{"formula": "alpha-gallium mononitride", "case": "complex of Si replacing Ga and Fe replacing Ga (Si_Ga–Fe_Ga), charge +1, C1 symmetry, local vibrational mode: the 4th highest of 7, mainly a stretch of N-Si", "xc": "r²SCAN", "remark": "may lie within the host's longitudinal optical band", "normalized kinetic energy distribution (KED) weight in the mode for a neighboring N atom 1.79 Å away from the defect's Si": 0.58, "kinetic energy distribution (KED) fraction for the Si atom in the defect": 0.16}
{"formula": "α-aluminum(III) oxide", "case": "complex of C replacing Al and C replacing Al (C_Al–C_Al), charge +2, Ci symmetry, local vibrational mode: the 6th highest of 6, mostly of atoms other than the defect's C and C", "xc": "r²SCAN", "proportion of the vibrational mode's kinetic energy carried by an O neighbour 1.32 Å away from the C of the defect (greater share of 2 such neighbours)": 0.17, "KE(O)/KE(mode) for O at 1.32 Å from defect C (lower ratio of 2 such atoms)": 0.17, "proportion of the vibrational mode's kinetic energy carried by an O neighbour 1.31 Å away from the C of the defect (greater share of 2 such neighbours)": 0.16, "KE(O)/KE(mode) for O at 1.31 Å from defect C (lower ratio of 2 such atoms)": 0.16, "proportion of the vibrational mode's kinetic energy carried by an O neighbour 1.27 Å away from the C of the defect (greater share of 2 such neighbours)": 0.15, "KE(O)/KE(mode) for O at 1.27 Å from defect C (lower ratio of 2 such atoms)": 0.14}
{"formula": "low quartz (silicon(IV) oxide)", "case": "complex of C replacing Si and C replacing O (C_Si–C_O), charge 0, C1 symmetry, local vibrational mode: the 2nd highest of 3", "xc": "r²SCAN", "fractional contribution to the mode kinetic energy from the defect's carbon closest to oxygen": 0.53, "normalized kinetic energy distribution (KED) weight in the mode for a neighboring O atom 1.33 Å away from the defect's C": 0.19, "normalized kinetic energy distribution (KED) weight in the mode for a neighboring O atom 1.34 Å away from the defect's C": 0.13, "displacement angle θ from the c axis (defect C nearest O) [degrees]": 76}
{"formula": "diamond cubic elemental silicon", "sg": "Fd-3m", "case": "complex of N in an interstitial position and a Te substitutional (N_i–Te_Si), charge +1, Cs symmetry, local vibrational mode: the highest of 3", "xc": "r²SCAN", "kinetic energy distribution (KED) fraction for the N atom in the defect": 0.81, "fractional contribution to the mode kinetic energy from a Si neighbour 1.71 Å away from the N of the defect": 0.08, "fractional contribution to the mode kinetic energy from a Si neighbour 1.74 Å away from the N of the defect": 0.07, "fractional contribution to the mode kinetic energy from a Si neighbour 1.76 Å away from the N of the defect": 0.04, "angle between ⟨111⟩ and the displacement of the defect N atom [degrees]": 9}